HSE06 gives Bi3Ga5O12 (Ia-3d) a theoretical band gap of 4.4 eV.
r²SCAN+rVV10 gives C18H10Cr2O6 (P21/c) a theoretical band gap of 2.6 eV.
HSE06 gives InIrBr6 (C2) a theoretical band gap of 3.2 eV.
HSE06 gives TlUTiTe5 (Pmma) a theoretical band gap of 0.0 eV.
HSE06 gives Ba3PbUS6 (R-3c) a theoretical band gap of 2.5 eV.
HSE06 gives K2AgAuTe2 (P-6m2) a theoretical band gap of 0.2 eV.
HSE06 gives Y2ScIn3Se6 (C2/m) a theoretical band gap of 1.0 eV.
HSE06 gives Rb2NaAmBr6 (Fm-3m) a theoretical band gap of 2.5 eV.
HSE06 gives C9H12N2O (P21) a theoretical band gap of 3.8 eV.
HSE06 predicts that Na4MnNp3N8 (P-1) has a theoretical band gap of 1.5 eV.
HSE06 gives YbCo(OH)2Cl2 (Pm) a theoretical band gap of 0.0 eV.
r²SCAN gives Er2Al (Pnma) (remark: 4f levels left out) a theoretical band gap of 0.0 eV.
HSE06 gives MgCd4Se5 (R3m) a theoretical band gap of 1.8 eV.
HSE06 gives SeBr2 (Fd-3m) a theoretical band gap of 0.1 eV.
HSE06 predicts that SrY2CrN4 (Cmcm) has a theoretical band gap of 1.0 eV.
r²SCAN predicts that MgGaAl14 (Amm2) has a theoretical band gap of 0.0 eV.